Ba₃Ru₂O₇ [I4/mmm, #139], uniaxial strain ε = +1% along [001] by MACE-MPA-0 (machine-learned potential) -> volume per atom 14.9 Å3/atom
KCs3BrICl2 [P4/mmm], +3% shear strain between [001] and [100] by PBEsol -> E_strained − E_unstrained 0.425 meV per atom, shearing stress (τ) 0.101 GPa
SiGe [P3m1], -1% biaxial strain in the (10-10) plane by PBEsol (remark: doubtful: the gap is so narrow that the bands may be inverted) -> electron effective mass 0.28 m_e
CoNiAl2 [P4/mmm], -2.4% biaxial strain in the (110) plane by SevenNet-0 (machine-learned potential) -> volume per atom 11.7 Å3/atom
TiVO₄ [Cmmm, #65] by r2SCAN+rVV10 -> magnetic moment 0.17 μ_B/atom
PtRhCu₂ [C2/m, #12] by SevenNet-0 (machine-learned potential) -> volume per atom 13.7 Å3/atom
ordered Sc₂S₁.₅Se₁.₅, free-standing 2D crystal by PBE -> E_vac − E_VBM 6.49 eV
CoPb₃S₄ [Cmmm, #65] by PBEsol (remark: not the ground state) -> volume per atom 22.0 Å3/atom
Mn₃Pd [Pmm2, #25] by WC -> DOS within ~0.2 eV of E_F 1.236 states/eV per atom, Fermi-surface average of v_F 2.312 10⁵ m/s
ScNbNi₂ [Pm, #6], uniaxial strain ε = +1.2% along [100] by PBEsol -> DOS within ~0.2 eV of E_F 0.768 states/eV per atom, Fermi-surface average of v_F 1.998 10⁵ m/s, E_strained − E_unstrained 0.553 meV per atom, uniaxial tensile stress (negative in compression) 0.872 GPa
Se [Pmc21], at 4 GPa by PBE (remark: doubtful) -> Fermi-surface average of v_F 12.48 10⁵ m/s
Sc2Se2Te, sheet by PBE (remark: doubtful) -> electron affinity (EA) 4.82 eV